{"formula": "diamond cubic Si", "sg": "Fd-3m", "case": "O on Si's site, charge -1, C2v symmetry", "xc": "r2SCAN meta-GGA", "mean distance from O to 2 Si neighbours (for the defect's O, 64-site cell, one k-point) [Å]": 1.679, "net spin moment [μB]": 1}